compound; space group; system; measured; functional; remark; result
ScCl3 (scandium(III) chloride); -; atomically thin sheet; -; WC; -; theoretical energy band gap 3.96 eV
cubic Li3Bi; Fm-3m; -2.25% uniaxial strain along [111]; -; PBEsol0; -; theoretical min. direct gap 2.277 eV
spinel Mg2VO4; -; spins alternating (001) planes; -; LAK; doubtful: it includes the strain energy of another functional's geometry; ΔE with respect to the FM-initialized state 31.41 meV per V atom
gamma-pentatantalum trisilicide; -; +2% biaxial strain in the (0001) plane; -; GGA-PBE; -; strain perpendicular to the (0001) plane -1.037 %
Ba2CuWSe6; I4/m, #87; -; -; AM05; -; average DOS within approximately ±0.2 eV of the Fermi level 0.655 states/eV per atom
Zn2SSe; P-4m2; -; -; HSE06; -; theoretical energy band gap 2.84 eV
tetragonal germania; -; at 3 GPa; GeO2 (rutile, P42/mnm) at ambient pressure: optical gap = 5.35 eV (direct-allowed transition); vdW-DF-cx; -; theoretical energy band gap 0.98 eV
BaSnZr2O6; Pmm2, #25; -; -; GGA-PBEsol; -; incompressibility 134 GPa
rhombohedral BaTiO3; R3m; +1.6% biaxial strain in the (10-10) plane; -; SCAN; doubtful; orientationally averaged effective hole mass (harmonic average) 1.465 m_0
MgGaAlSe4; I-4, #82; -; -; r²SCAN; -; orientationally averaged effective hole mass (harmonic average) 0.659 m_0
ZrSnGeSi3N8; R3m, #160; -; -; GGA-PBEsol; -; V/N 10.3 A^3/atom
MoCr3O8; P2/m, #10; -2.4% uniaxial strain along [001]; -; PBE+U; -; "average DOS within approximately ±0.4 eV of the Fermi level 0.220 states/eV per atom; spin polarisation near the Fermi level 72.32 %; largest local magnetic moment (spin contribution) 2.690 Bohr magnetons"
Sb4Se3Te3; -; atomically thin sheet, -1.5% biaxial strain in its plane; -; rSCAN; -; theoretical min. direct gap 0.700 eV
K2Na3F5; I4/mmm, #139; -; -; r²SCAN; -; "lowest zone-center optical phonon frequency (negative if imaginary) 57.35 cm-1; orientationally averaged electronic relative permittivity εr,∞ 1.878; long-wavelength refractive index n∞ averaged over polarisation directions 1.370; extraordinary minus ordinary refractive index -0.011"
CaCdZnSe3; P3m1, #156; -; -; MACE-MPA-0 (machine-learned potential); -; heat of formation -0.99 eV atom⁻¹
InCuO; Aem2, #39; -1.5% uniaxial strain along [100]; -; LDA; -; average DOS within approximately ±0.4 eV of the Fermi level 0.183 states/eV per atom
CsLiClBr; R3m, #160; -; -; r²SCAN; doubtful: it includes the strain energy of another functional's geometry; heat of formation -1.94 eV atom⁻¹
HfGeO4 (hafnium germanate); P-421m, #113; -; -; HSE06+D3(BJ); -; theoretical energy band gap 4.39 eV
Ni6Ge2P; P-62m, #189; at 4 GPa; -; LDA; -; V/N 10.8 A^3/atom
GeSc2Te4; I-4m2; -; -; GGA-PBE; doubtful: it includes the strain energy of another functional's geometry; heat of formation -0.90 eV atom⁻¹
Zr4S2Se3Te3; P3m1, #156; -; -; PBE+D3(BJ); -; "ρ_calc 5.742 g/cm³; mean nearest-neighbour distance 2.703 Å; lattice parameter a 3.711 Å; unit-cell parameter c 25.42 Å; mean Zr-site bond distance (CN = 6) 2.746 Å"
Si7C; P-43m; +0.8% biaxial strain in the (111) plane; -; Tersoff (force field); -; "strain energy 1.679 meV/atom; mean in-plane stress σ∥ (positive = tensile) 1.950 GPa"
SbSe3; P4/mmm, #123; +3.6% shear strain between [001] and [100]; -; r²SCAN; -; "average DOS within approximately ±0.2 eV of the Fermi level 0.559 states/eV per atom; strain energy 1.207 meV/atom; tangential stress 0.399 GPa"
CsFe2O3; C2/m, #12; -; -; r²SCAN; -; largest local magnetic moment (spin contribution) 4.100 Bohr magnetons
Au3CuSn4; Pmma, #51; +3% uniaxial strain along [001]; -; SevenNet-0 (machine-learned potential); -; V/N 22.8 A^3/atom
Nb2SSe2Te; P3m1, #156; -; -; LDA; -; average DOS within approximately ±0.2 eV of the Fermi level 0.967 states/eV per atom
VNbO4; Cm, #8; -; -; r²SCAN; -; "average DOS within approximately ±0.4 eV of the Fermi level 0.222 states/eV per atom; spin polarisation near the Fermi level 66.28 %; largest local magnetic moment (spin contribution) 1.775 Bohr magnetons"
half-Heusler yttrium platinum bismuthide; -; -; -; MACE-MPA-0+D3(BJ) (machine-learned potential); -; lowest zone-center optical phonon frequency (negative if imaginary) 120.6 cm-1
Sn2WSiO8; R3m, #160; -; -; LAK; -; orientationally averaged effective hole mass (harmonic average) 3.122 m_0
GeSi3O8; C2, #5; +4.5% biaxial strain in the (001) plane; -; GGA-PBE; -; "strain energy 9.252 meV/atom; mean in-plane stress σ∥ (positive = tensile) 2.248 GPa"
BaFe2NbO6; R3, #146; -; -; SCAN; -; net magnetization 0.00 μB per atom
ScBN2; R3, #146; -; -; PET-OMAD-S (machine-learned potential); -; heat of formation -1.18 eV atom⁻¹